Calculated properties

- ScCuRhSi2 [I-4m2]: DFT-HSE06 E_f -0.81 eV atom⁻¹
- nickel diphosphide [No. 14]: SCAN (remark: doubtful: it includes the strain energy of another functional's geometry) E_f -0.32 eV atom⁻¹ [experimental value: NiP2 (C2/c): formation enthalpy = -40 kcal/mol (298 K)]
- TiPt6Pd intermetallic [No. 123]: MACE-MPA-0 (machine-learned potential) E_f -0.49 eV atom⁻¹
- Be2C3 (beryllium carbide) [No. 58]: MACE-MPA-0+D3(BJ) (machine-learned potential) (remark: doubtful: it relaxed to a cell whose proportions differ from the given one's by over 8%) E_f 0.42 eV atom⁻¹
- Li4SrAs2 [R-3m]: DFT-r2SCAN E_f -1.02 eV atom⁻¹
- KSeO2H [No. 11]: DFT-PBEsol E_f -0.93 eV atom⁻¹
- Mg4Pt2GaGe [P-6m2]: DFT-PBEsol E_f -0.63 eV atom⁻¹
- Al2InP3 (aluminum indium phosphide) [No. 182]: DFT-PBEsol E_f -0.18 eV atom⁻¹
- aluminum orthoniobate [No. 65]: RPA@r²SCAN E_f -2.98 eV atom⁻¹
- zirconium monogermanide [No. 63]: DFT (LDA) E_f -0.92 eV atom⁻¹
- W2NbIr intermetallic [No. 40]: DFT-HSE06 E_f -0.17 eV atom⁻¹
- Tl2Au2Se3S [No. 38]: DFT-PBEsol E_f -0.17 eV atom⁻¹
- HfW5Ga2 intermetallic [No. 115]: DFT (LDA) E_f -0.01 eV atom⁻¹
- ordered SnSe1.5Te0.5 [No. 156]: rev-vdW-DF2 E_f -0.24 eV atom⁻¹
- RuNiRh intermetallic [No. 107]: SevenNet-0 (machine-learned potential) E_f 0.04 eV atom⁻¹
- D1a MoNi4: r²SCAN+rVV10 E_f -0.04 eV atom⁻¹
- Zn2Cd2SeS2Te [No. 8]: DFT-r2SCAN E_f -0.75 eV atom⁻¹
- In2SeBr4 [No. 139]: SCAN+rVV10 E_f -0.60 eV atom⁻¹
- Ti5Cu intermetallic [No. 65]: DFT-PBEsol E_f 0.02 eV atom⁻¹
- Co3Al2Ga intermetallic [No. 164]: DFT-PBEsol E_f -0.54 eV atom⁻¹
- Sr3Sc2O6 [I4/mmm]: optPBE-vdW E_f -3.37 eV atom⁻¹
- YRuO3 [Pnma]: DFT-HSE06 E_f -2.36 eV atom⁻¹
- Y3S2 [R-3m]: r²SCAN+SOC E_f -1.85 eV atom⁻¹
- Cd3Sn2ZnO6 (cadmium tin zinc oxide) [No. 5]: DFT-HSE06 E_f -1.03 eV atom⁻¹